{"compound": "hydrogen-covered silicon (001) 2×1 surface", "system": "reaction SiHCl3(g) + H* → SiHCl2* + HCl(g) (exchange with a surface group; the two bonds swap partners) at a surface Ge atom next to Si, 2.36 nm² cell", "method": "ωB97M-V//r2SCAN+rVV10", "remark": "not checked against measurements", "ΔE‡ (from the adsorbed state) [eV]": 1.97, "transition state energy with respect to the isolated reactants [eV]": 1.62, "energy barrier of the reverse surface reaction, from adsorbed products [eV]": 1.41, "maximum uphill energy along the full pathway through desorption, from any state to any later one [eV]": 1.97}
{"compound": "TiSi", "space_group": "Pnma", "system": "H migration by the interstitial mechanism, at the highest saddle for diffusion along [010], H next to 1 Si and 2 Ti", "method": "r²SCAN", "remark": "rough, from a coarse k-mesh", "Ω_rel [Å3]": 2.7}